Simulation summary

Crystal	Symmetry	Case	Theory	Remark	Relaxed ΔW$_{sep}$ per F atom (bulk-to-surface E$_{seg}$, negative if embrittling) [eV]	Relative change in relaxed work of separation with respect to the pure crystal [%]	Griffith work of fracture after relaxation (both fracture surfaces together) [J m-2]
titanium mononitride (TiN)	No. 225	cleavage through a sheet of F on N sites in the (100) plane, F sheet, 2.79 per nm² or 1 per 4 primitive cells of the plane, charge-balanced cell, separation between atomic planes 2.12 Å apart, outermost atoms Ti and N on either side	r²SCAN+rVV10 on r²SCAN geometries	not checked against measurements	-0.84	-10.5	3.20